DFT results

1. MgCdTeSe (P4/mmm): PET-OMat-S (machine-learned potential) V/N 25.3 Å^3/atom
2. Ba2CuO2ClBr (I4mm, tetragonal): MACE-MPA-0 (machine-learned potential) V/N 22.4 Å^3/atom